DFT results

amorphous HfO2 MIM capacitor with Ru(0001) electrodes, O atom (bonded to 3 Hf at 2.11 to 2.25 Å and 2 Ru at 2.22 to 2.42 Å; 1.9 Å into the amorphous HfO2 from the electrode's outer plane) in a stack; r2SCAN ΔSCF (remark: atoms' shifts narrowly missed their lab check; one small model of the interface; the stack has a lower, rebuilt form; the oxide's binding energies are probably too high); Fermi-level-referenced O 1s binding energy (calibrated with one measured line) 530.85 eV
clean hexagonal La2O3(0001), surface O atom (bonded to 3 La; level with the surface's top heavy atom; one of 9 alike); r2SCAN ΔSCF on r2SCAN+rVV10 geometries (remark: its lab check passed, but had no case like this; a little less sure, as it converged slowly); oxygen 1s ionisation energy referred to the vacuum level and calibrated against one measured line 533.11 eV
bare a-Al2O3 surface, surface O atom (bonded to 2 Al, and to Al of the adsorbate; 0.1 Å above the adsorbate-free surface's top heavy atom; one of 2 alike) beside reacted AlMe2Cl (split into C2H6Al (on Al and O) and Cl (on Al)), adsorbed at an areal density of 0.90/nm²; HSE06 ΔSCF on r2SCAN+rVV10 geometries (remark: its lab check passed, but had no case like this; one small patch, and a learned potential made the glass; other products may be lower); O 1s BE (vs. E_vac of the adsorbate-free surface, one-point calibration to experiment) 537.25 eV; XPS chemical shift of O 1s from the substrate component 0.43 eV
a-InGaZnO4 with OH coverage of 6.9 nm⁻², surface O atom (bonded to 2 Zn, and to Zr of the adsorbate; accepting an H bond from O; 1.7 Å below the adsorbate-free surface's top heavy atom) beside intact adsorbed ZrCl4, adsorbed at an areal density of 0.86/nm²; HSE06 ΔSCF on r2SCAN+rVV10 geometries (remark: its lab check passed, but had no case like this; one small patch, and a learned potential made the glass; the surface is metastable, as it has a lower form; a bond of the surface opens); O 1s BE (vs. E_vac of the adsorbate-free surface, one-point calibration to experiment) 534.54 eV; XPS chemical shift of O 1s from the substrate component 0.01 eV
amorphous SiO2 between W(110) electrodes with 1.8 more O per nm², O atom (bonded to 1 Si at 1.64 Å and 2 W at 2.18 Å; 1.7 Å into the amorphous SiO2 from the electrode's outer plane) in a stack; LAK ΔSCF on r2SCAN geometries (remark: atoms' shifts narrowly missed their lab check; one small model of the interface; the stack has a lower, rebuilt form; the oxide's binding energies are probably too high); Fermi-level-referenced O 1s binding energy (calibrated with one measured line) 531.21 eV
α-cristobalite SiO2(101) with 4.9 single silanols per nm², surface O atom (bonded to H and Si, and to Ga of the adsorbate; donating an H bond to O; level with the adsorbate-free surface's top heavy atom) beside intact adsorbed GaEt3, coverage 0.61 per nm²; PBEsol ΔSCF on r2SCAN+rVV10 geometries (remark: its lab check passed, but had no case like this); O 1s BE (vs. E_vac of the adsorbate-free surface, one-point calibration to experiment) 538.65 eV; XPS chemical shift of O 1s from the substrate component 0.71 eV
OH/H-terminated GaAs(110) (one OH on each top-layer Ga, one H on each top-layer As), surface O atom (bonded to H and Ga; level with the surface's top heavy atom; one of 6 alike); PBEsol ΔSCF on r2SCAN+rVV10 geometries (remark: its lab check passed, but had no case like this; the surface is metastable, as it has a lower form); oxygen 1s ionisation energy referred to the vacuum level and calibrated against one measured line 535.70 eV
hydroxylated m-HfO2(-111) with terminal and bridging OH coverages of 2.3 and 2.3 nm⁻², O atom (bonded to C, and to Hf of the surface) of intact adsorbed benzaldehyde, adsorbed at an areal density of 0.76/nm²; r2SCAN ΔSCF on r2SCAN+rVV10 geometries (remark: its lab check passed, but had no case like this); O 1s BE (vs. E_vac of the adsorbate-free surface, one-point calibration to experiment) 537.97 eV; XPS chemical shift of O 1s from the substrate component 2.77 eV; initial-state component of the O 1s binding energy shift with respect to the substrate line 2.05 eV; final-state contribution to the O 1s core-level shift relative to the substrate peak 0.72 eV
bare W(110), O atom (bonded to C, and to 2 W of the surface) of intact adsorbed HCOOH, coverage 0.88 per nm²; RPBE ΔSCF on r2SCAN+rVV10 geometries (remark: its lab check passed, but had no case like this); O 1s XPS peak position on a Fermi-referenced binding-energy scale calibrated with one measured line 531.65 eV
hydroxylated monoclinic ZrO2 (-111) facet with 4.5 μ-OH groups per nm², O atom (in C3H5O2; bonded to C; accepting 2 H bonds from O) of reacted EtCOOH (split into C3H5O2 (on Zr) and H (on O)), adsorbed at an areal density of 0.75/nm²; r2SCAN ΔSCF on r2SCAN+rVV10 geometries (remark: its lab check passed, but had no case like this; other products may be lower); O 1s BE (vs. E_vac of the adsorbate-free surface, one-point calibration to experiment) 536.31 eV; XPS chemical shift of O 1s from the substrate component 1.65 eV; initial-state component of the O 1s binding energy shift with respect to the substrate line 0.41 eV; final-state contribution to the O 1s core-level shift relative to the substrate peak 1.24 eV
clean, distorted cubic TaN(100) surface, O atom (bonded to H and C, and to Ta of the surface; donating an H bond to O) of intact adsorbed acetylacetone (enol), adsorbed at an areal density of 0.65/nm²; RPBE ΔSCF on r2SCAN+rVV10 geometries (remark: its lab check passed, but had no case like this; the thin slab distorts; the surface is metastable, as it has a lower form; the slab is probably too thin, so it may be 0.4 eV off; at best metastable, as a reacted form is lower); O 1s XPS peak position on a Fermi-referenced binding-energy scale calibrated with one measured line 533.08 eV
interface model of orthorhombic HfO2(100) on a-Al2O3, mean line of the regular O atoms inside the amorphous Al2O3 in a stack; PBEsol ΔSCF on HSE06 geometries (remark: one small model of the interface; the band offset between the layers probably has the wrong sign); core-level O 1s binding energy (from the valence band maximum of orthorhombic HfO2, calibrated to one measured line) 529.24 eV
metal-insulator-metal stack (amorphous HfO2, W(110) electrodes, O excess of 6.2 atoms/nm²), O atom (bonded to 4 Hf at 2.09 to 2.26 Å; 3.6 Å into the amorphous HfO2 from the electrode's outer plane) in a stack; r2SCAN ΔSCF (remark: atoms' shifts narrowly missed their lab check; one small model of the interface; the stack has a lower, rebuilt form; the oxide's binding energies are probably too high); Fermi-level-referenced O 1s binding energy (calibrated with one measured line) 531.15 eV
O(2×2)/Ru(0001) surface with hcp-site O at 1/4 ML coverage, surface O atom (bonded to 3 Ru, and to Si of the adsorbate; 0.2 Å above the adsorbate-free surface's top heavy atom) beside reacted SiHMe3 (split into C3H9Si (on O) and H (on Ru)), adsorbed at an areal density of 0.99/nm²; r2SCAN ΔSCF on r2SCAN+rVV10 geometries (remark: its lab check passed, but had no case like this; other products may be lower); O 1s XPS peak position on a Fermi-referenced binding-energy scale calibrated with one measured line 531.22 eV
amorphous ZrO2 layer between (001)-oriented TiN electrodes, O atom (bonded to 3 Zr at 2.06 to 2.21 Å; 4.3 Å into the amorphous ZrO2 from the electrode's outer plane) in a stack; LAK ΔSCF on r2SCAN geometries (remark: atoms' shifts narrowly missed their lab check; one small model of the interface; the stack has a lower, rebuilt form; the oxide's binding energies are probably too high); Fermi-level-referenced O 1s binding energy (calibrated with one measured line) 530.97 eV
bare wurtzite ZnO(10-10) surface, surface O atom (bonded to Mo of the adsorbate; 2.7 Å above the adsorbate-free surface's top heavy atom) beside the adsorbed product of the step MoO2Cl* → MoO2* + Cl* (earlier: MoO2Cl2 dissociates at its bond to Cl), adsorbed at an areal density of 0.75/nm²; HSE06 ΔSCF on r2SCAN+rVV10 geometries (remark: its lab check passed, but had no case like this; the product may have lower forms); O 1s BE (vs. E_vac of the adsorbate-free surface, one-point calibration to experiment) 535.60 eV; XPS chemical shift of O 1s from the substrate component 0.23 eV